DFT results

## ZnAuAgSiTe4 (I-4)
PET-MAD-S 1.6 (machine-learned potential) results
bulk elastic modulus: 50 GPa

## FePt4Zn intermetallic (P4/mmm)
PBEsol results
bulk elastic modulus: 240 GPa

## RbIrAsO6 (P312)
MACE-MPA-0 (machine-learned potential) results
bulk elastic modulus: 44 GPa

## tantalum tungsten sulfide (TaW3S8) (P-6m2)
GFN1-xTB (tight binding) results
remark: doubtful: it relaxed to a cell whose proportions differ from the given one's by over 8%
bulk elastic modulus: 62 GPa

## mercury iridium fluoride (HgIrF6) (R-3)
SevenNet-0 (machine-learned potential) results
bulk elastic modulus: 13 GPa

## lanthanum palladium silicide (LaPd4Si) (Cmmm)
MACE-MPA-0 (machine-learned potential) results
bulk elastic modulus: 126 GPa

## CaYCo2Al intermetallic (Imm2)
HSE06 results
remark: doubtful: it relaxed to a cell whose proportions differ from the given one's by over 8%
bulk elastic modulus: 79 GPa

## Ca3Ag2Sn intermetallic (P4/mmm), fixed Ca3Ag2Ga cell
r2SCAN results
bulk elastic modulus: 51 GPa

## ordered Rb0.5K2.5P (P3m1)
PBEsol results
bulk elastic modulus: 15 GPa

## La4SiGe3 (Cm)
PBEsol results
bulk elastic modulus: 69 GPa

## tetragonal WPbO4
PBEsol results
bulk elastic modulus: 75 GPa
observed: bulk modulus 67 GPa

## Ti5Ga intermetallic (Cmmm)
MACE-MPA-0 (machine-learned potential) results
bulk elastic modulus: 113 GPa